* m-HfO2, Al-Si pair (Al_{Hf}–Si_{Hf}), charge 0, spin 1/2, about C1 symmetry, nucleus: Hf with 7 O at 2.02 to 2.29 Å, 2.15 Å from the atom with the most spin: r²SCAN on HSE06 geometries (remark: a lower, rearranged state exists; the isotropic part lacks core polarization) isotropic hyperfine coupling constant of ¹⁷⁷Hf -11.8 MHz, dipolar ¹⁷⁷Hf hyperfine coupling constant T (A∥ = a_iso + 2T) 1.28 MHz